Computed values

With SG4, we obtain for the (101̄0) face of Ca₃NiIn₃Ge₂ (P6̄2m) (18.9 Å film) a theoretical band gap of 0.0 eV.